We ran r²SCAN on a Pb<sub>2</sub>UO<sub>2</sub>(PO<sub>4</sub>)<sub>2</sub>(010) slab (P-1, triclinic) and found that its ionization potential is 6.8 eV.